Computed values

According to LDA, cubic IrBa2O6 [Fm-3m] has a D(E) averaged from about 0.2 eV below to about 0.2 eV above E_F of 0.585 states/eV per atom.
At the HSE06+D3(BJ) level, Zr2VTe6 [C2/m] shows a D(E) averaged from about 0.2 eV below to about 0.2 eV above E_F of 0.217 states/eV per atom, a spin polarisation near the Fermi level of 11.50 % and a maximum spin magnetic moment on a single atom of 2.047 Bohr magnetons.
At the r2SCAN level, a (110) film of NiFeTi4 (~8 Å thick) shows a D(E) averaged from about 0.2 eV below to about 0.2 eV above E_F of 1.063 states/eV per atom.
According to r2SCAN, the hexagonal SnAgSc(11-20) surface [P-6m2] (11.7 Å thick film) has a D(E) averaged from about 0.2 eV below to about 0.2 eV above E_F of 0.718 states/eV per atom.